Computed values

Formula & Symmetry & Case & Theory & Remark & Result \\
\hline
intermetallic HfIrRhSn & I-4m2, tetragonal & - & vdW-DF2 & doubtful & density of states within about 0.4 eV of the Fermi level 0.477 states/eV per atom \\
intermetallic Hf12In3Ga & P4/mmm, tetragonal & Zr_{Hf} (site 1 of 5), 1 in 24 & GGA-PBEsol & - & density of states within about 0.4 eV of the Fermi level 0.799 states/eV per atom \\
Rh3P2 (rhodium phosphide) & C222, orthorhombic & - & HLE17 & - & density of states within about 0.4 eV of the Fermi level 0.493 states/eV per atom \\
Sc3In2Te6 & C2/m & Cd substituting for In, 1 in 6 & HSE & - & density of states within about 0.4 eV of the Fermi level 0.179 states/eV per atom \\
Zr4SiGeAs2Te4 & I-42m, tetragonal & - & BEEF-vdW & - & density of states within about 0.4 eV of the Fermi level 0.356 states/eV per atom \\
Sr2Cu2SiGe3 & Pm, monoclinic & - & GAM & - & density of states within about 0.4 eV of the Fermi level 0.350 states/eV per atom \\
NbNi7 & P-6m2 & - & GGA-PBEsol & doubtful: the average over energy may be far from the value at the Fermi level itself, and can even change the other way & density of states within about 0.4 eV of the Fermi level 1.431 states/eV per atom \\
LuGe & P21/m & - & r²SCAN & - & density of states within about 0.4 eV of the Fermi level 0.403 states/eV per atom; shear modulus (Hill average) 60.45 GPa; Young's modulus (Hill average) 148.4 GPa; Poisson's ratio (Hill average) 0.228; longitudinal speed of sound in a polycrystal 4.181 km/s; transverse speed of sound in a polycrystal 2.482 km/s \\
Ca5Ir3O12 (calcium iridium oxide) & P-62m, hexagonal & In_{Ir}, 1 in 6 & r2SCAN+rVV10 & - & density of states within about 0.4 eV of the Fermi level 0.546 states/eV per atom \\
Hf5Si3 & P63/mcm & Fe substituting for Hf (15-fold site), 1 in 20 & GGA-PBEsol & - & density of states within about 0.4 eV of the Fermi level 0.535 states/eV per atom; spin polarisation near the Fermi level -4.78 %; net spin moment of the cell 2.823 μB; largest spin moment on one atom 2.429 μB \\
Pd2Al & Pnma & Mo substituting for Pd (site 2 of 2), 12.5% Mo & r²SCAN & - & density of states within about 0.4 eV of the Fermi level 0.523 states/eV per atom \\
δ-AuSn & - & As_{Au}, 1 in 16 & LDA & - & density of states within about 0.4 eV of the Fermi level 0.381 states/eV per atom \\
intermetallic Sc2Ag3 & I4/mmm, tetragonal & Cd_{Ag} (next to 9 Ag and 5 Sc), 1 in 15 & r²SCAN & - & density of states within about 0.4 eV of the Fermi level 0.636 states/eV per atom \\
Ta6PdPt & Pm-3 & - & LDA & doubtful: the average over energy may be far from the value at the Fermi level itself, and can even change the other way & density of states within about 0.4 eV of the Fermi level 0.947 states/eV per atom \\
intermetallic NbPt7 & C2/m, monoclinic & H_{i}^×, 32-atom cell & BEEF-vdW & - & density of states within about 0.4 eV of the Fermi level 0.778 states/eV per atom \\
Co2PtPdSi2 & P4mm & - & OFR2 & - & density of states within about 0.4 eV of the Fermi level 0.852 states/eV per atom \\
intermetallic CaIn6Sn & P4/mmm, tetragonal & - & r2SCAN-L & doubtful & density of states within about 0.4 eV of the Fermi level 0.440 states/eV per atom \\
intermetallic Co5NiAl6 & P2/m, monoclinic & - & r²SCAN & - & density of states within about 0.4 eV of the Fermi level 0.511 states/eV per atom \\
Sc4BiSb2 (scandium bismuth antimonide) & I-42d, tetragonal & - & r²SCAN & - & density of states within about 0.4 eV of the Fermi level 0.959 states/eV per atom \\
Au3InSb2 & Cmcm & - & optB88-vdW & - & density of states within about 0.4 eV of the Fermi level 0.369 states/eV per atom \\
intermetallic Nb4Ru & P-1, triclinic & - & r²SCAN & - & density of states within about 0.4 eV of the Fermi level 0.743 states/eV per atom \\
intermetallic AlCu3 & Pmmn, orthorhombic & - & GGA-PBEsol & - & density of states within about 0.4 eV of the Fermi level 0.290 states/eV per atom \\
LaNiAl & P21/c & Sn substituting for Al, 1 in 8 & r²SCAN & - & density of states within about 0.4 eV of the Fermi level 0.537 states/eV per atom \\
intermetallic YSc2Zn & P4mm, tetragonal & - & r²SCAN & - & density of states within about 0.4 eV of the Fermi level 1.282 states/eV per atom \\